diamond cubic Si [Fd-3m], Te on Si's site next to Zn on Si's site, charge +1, spin 1/2, about Cs symmetry, nucleus: Zn with 3 Si at 2.32 to 2.39 Å and 1 Te at 2.69 Å, part of the defect, 2.39 Å from the atom with the most spin | PBEsol on HSE06 geometries (remark: probably depends on the cell's size; the isotropic part lacks core polarization) | isotropic ⁶⁷Zn hyperfine coupling a -4.99 MHz | axial ⁶⁷Zn hyperfine coupling b (A∥ = a + 2b) 6.25 MHz
wurtzite GaN alloyed with Ca and Nb at 25% and 12.5% of the cation sites, respectively, σ = 0, monodomain, single SQS configuration, Ga₃₀Ca₁₂Nb₆N₄₈ | DFT (r2SCAN) (remark: the same calculation in r2SCAN+rVV10 missed its lab check; functionals disagree widely) | piezoelectric constant d33 3.3 pm/V | piezoelectric constant d33,f of a clamped film (along c) -0.50 pm/V
4H-SiC (P63mc) with O on 1.56% of the C sites (7.6×10²⁰ cm⁻³), periodic array of neutral dopants, site beside 4 Si (quasi-cubic), at the undoped r2SCAN lattice, site symmetry m, no spin-orbit coupling | TASK on r²SCAN geometries (remark: not checked against measurements; another form is close in energy, and other methods may prefer it) | shift on doping of the lowest level into which the conduction band edge splits 0.003 eV | spectral weight of the lowest level into which the conduction band edge splits 63 % | shift on doping of the second-lowest level into which the conduction band edge splits 0.134 eV | spectral weight of the second-lowest level into which the conduction band edge splits 17 % | shift on doping of the third-lowest level into which the conduction band edge splits 0.498 eV | spectral weight of the third-lowest level into which the conduction band edge splits 10 %
an O vacancy near the interface of amorphous Al2O3 on β-Ga2O3(-201), 5.0 Å into the amorphous Al2O3 from interface 1, at a site bonded to 3 Al | hybrid DFT (HSE06) (remark: one site in one model) | net spin moment (charge state 0) 0.00 μB | shortest distance across the vacancy, Al-Al (charge state 0) 2.52 Å